Calculated properties

With LAK on r²SCAN geometries, we obtain for an In atom (bonded to 5 O; to 4 O without the defect; 2.91 Å from the defect) at an O vacancy holding two H (charge 0; as two H on metals; the missing O was bonded to 2 In and 1 Ga; nearest metals In at 2.0 Å, Ga at 2.0 Å, In at 2.9 Å, Ga at 3.6 Å and Ga at 3.9 Å) in InGaZnO₄ in the amorphous state (remark: such values missed their lab check, which had only other elements; a learned potential made the glass; includes a lasting rearrangement of the glass) a ¹¹⁵In NMR quadrupolar coupling parameter C_Q of 267 MHz. Calculations on a Hf atom (in C9H23HfN2O; bonded to O and 2 N, and to 2 O of the surface) of the adsorbed product of the step O-Hf(NEtMe)3* + iPrOH → O-Hf(NEtMe)2(OiPr)* + HNEtMe (earlier: Hf(NEtMe)4 binds at O-H and loses NEtMe as HNEtMe) on α-cristobalite SiO2(101) with 4.9 single silanols per nm² (coverage 0.61 per nm²) with PBEsol ΔSCF on r²SCAN+rVV10 geometries (remark: its lab check passed, but had no case like this; its calibration, in a metal, may not carry over; the product may have lower forms; less sure for a transition metal in a compound) yield a Hf 4f7/2 binding energy (referenced to the vacuum level of the adsorbate-free surface, calibrated to one measured line) of 20.79 eV. With r²SCAN+rVV10, we obtain for a free-standing HfO₂ slab (parent phase: polar orthorhombic Pca21, orientation: (101), cation layers: 8) (polar axis c, with 1 × (NH2⁻ added on the positive face and H⁺ added on the negative face) per 36 Å² cell) (remark: not checked against measurements) an effective coordination number in cation layer 7, counted from the positively polarized surface of 6.5 and an effective coordination number in cation layer 8, counted from the positively polarized surface of 5.1. With transition-state theory on optB88-vdW//r²SCAN+rVV10, we obtain for (1,3-cyclohexadiene)(p-cymene)ruthenium adsorbed on a full inhibitor layer of acetylacetone (enol) (bound by Hacac → C5H7O2* + ½ H2; 2.5 per nm²), less one molecule per cell, on bare Ru(0001) (1.57 nm² cell) (remark: not checked against measurements; with estimated vibrations) an Ea(molecular desorption, 250 °C) in the Arrhenius rate law of 1.07 eV, a 150 °C rate constant for desorption as the intact molecule, as log10(k/s⁻¹) of 6.1, a 250 °C rate constant for desorption as the intact molecule, as log10(k/s⁻¹) of 8.6 and a 350 °C rate constant for desorption as the intact molecule, as log10(k/s⁻¹) of 10.2. Calculations on the reaction C2H2* + O* → CHC* + OH* on Mo(321) with rev-vdW-DF2 (remark: not checked against measurements) yield a reaction energy E_rxn, non-interacting separate adsorbates of 0.47 eV.